Computed values

SnCoFe₂ (F4̄3m, cubic) was studied in PET-OMat-S (machine-learned potential), where its heat of formation equals 0.01 eV per atom.